Within HSE06 hybrid DFT, the (100) surface of LiAsO3 (C2/c) (ending in half a plane of Li over O, from the bulk band edges) is found to have an electron affinity of 2.41 eV.
A vacant phosphorus site in ordered Ga₀.₅Al₀.₅P (No. 115) was studied in r²SCAN with HSE06 band edges (remark: further charges may be stable), where its unpaired electrons (charge +3) equals 0.00, its unpaired electrons (charge +1) equals 0.00, its unpaired electrons (charge 0) equals 1 and its unpaired electrons (charge -1) equals 0.00.
The (10-14) surface of K4Ru(NO2)6 (R-3) (ending in O over O, K (out of KN), N (out of KN), O and K) was studied in r2SCAN meta-GGA, where its filled surface states above valence top equals 0.42 eV and its tensile surface stress averaged over directions equals 0.1 N/m.
Yttrium-site zirconium in barium yttrium aluminum selenide Ba₂YAlSe₅ (No. 2) was studied in HSE06 hybrid DFT (remark: further charges may be stable), where its transition level above valence band (+1/0) equals 2.08 eV and its transition level below conduction band (+1/0) equals 0.45 eV.
Within r2SCAN meta-GGA, a dilute Cu dopant in Ti-Rh-In compound Ti₃Rh₂In₃ (No. 189) (remark: it replaces Rh) is found to have a heat of solution at saturation of 0.21 eV and a change of volume of -0.8 Å³ per solute atom.
A (110) slab of titanium phosphide Ti₄P₃ (No. 220) (outermost layer a half-occupied layer of P, subsurface TiP) was studied in r2SCAN meta-GGA, where its outer atoms move out from slab middle (P) equals -0.05 Å.
A (101̄1) slab of strontium nickel oxide Sr₆Ni₅O₁₅ (No. 155) (outermost layer O, subsurface SrO, from the bulk band edges) was studied in r²SCAN+U, where its ionization energy equals 4.77 eV.
orthorhombic perovskite ZrPbO₃(010) (No. 55) (outermost layer 2 O, subsurface O) was studied in r2SCAN meta-GGA, where its tensile surface stress averaged over directions equals 1.5 N/m.